Simulation summary

α-cristobalite SiO2(101) with 4.9 F per nm², then modified (O replaced by 2 F: 0.6 per nm²), recoil ejection of SiF2 from the surface, kick along the outward normal to the group SiF2 as a whole, which has 2 Si-O bonds to the surface and whose Si lies 1.00 Å below the highest atom, 1.63 nm² cell at 0 K by PBEsol on r²SCAN geometries (remark: not checked against measurements) → unrelaxed binding energy of SiF$_{2}$ (cost of removal as a neutral unit, all atoms fixed) 10.47 eV
surface obtained by adding 6.1 H atoms per nm² to bare Cu(111), recoil ejection of CuH from the surface, kick along the outward normal to the group CuH as a whole with ligands that it shared with its neighbours, which has 9 Cu-Cu, 1 Cu-H and 2 H-Cu bonds to the surface and whose Cu lies 0.94 Å below the highest atom, 0.66 nm² cell at 0 K by RPBE on r²SCAN geometries (remark: the same calculation in r2SCAN missed its lab check on differences between elements' cohesive energies) → unrelaxed binding energy of CuH (cost of removal as a neutral unit, all atoms fixed) 3.58 eV
Cl/Si(111) with one Cl atop every surface Si atom, recoil ejection of Si from the surface, kick along the outward normal to the Si atom, which has 4 Si-Si bonds to the surface and lies 2.83 Å below the highest atom, 1.15 nm² cell at 0 K by DFT (r2SCAN) (remark: this method missed its lab check on differences between elements' cohesive energies) → unrelaxed removal energy of neutral Si (all atoms fixed) 8.93 eV
reconstructed F-terminated amorphous HfO$_{2}$, recoil ejection of O from the surface, kick along the outward normal to the O atom, which has 3 O-Hf bonds to the surface and lies 3.15 Å below the highest atom, 1.19 nm² cell at 0 K by r²SCAN+rVV10 on r²SCAN geometries (remark: not checked against measurements; a learned potential made the glass) → unrelaxed removal energy of neutral O (all atoms fixed) 9.72 eV